[r²SCAN-L] GaFeSi (space group F-43m), on the lattice of FeGaGe: calculated band gap E_g = 0.00 eV
[MS2] BiGaTe2 (space group R-3m): calculated band gap E_g = 0.00 eV
[PET-OMAD-S (machine-learned potential)] SnLa3 (space group Pm-3m): Poisson's ratio from the Hill-averaged bulk and shear moduli = 0.308, polycrystalline longitudinal sound velocity = 3.181 km s⁻¹, transverse elastic wave velocity in the polycrystal = 1.676 km s⁻¹, Debye temperature from elastic constants = 179.2 K
[LDA] CuAgCdSiS2Te2 (space group C2) (remark: doubtful: the gap is so narrow that the bands may be inverted): harmonic mean of the directional hole effective masses = 0.518 m_0